First-principles data

We ran DFT-r2SCAN on a carbon atom occupying an oxygen lattice site (C(O)) in β-Ga2O3 (C2/m) (charge +4, on the O site with 3 Ga at 1.84 to 1.94 Å, atom: Ga with 4 O at 1.84 to 2.36 Å and 1 Ga at 2.55 Å, 1.1 Å from the defect) and found that its ground-state q_Bader(Ga) is 1.14 e and its Δq_Bader(Ga) relative to the pristine bulk is -0.77 e.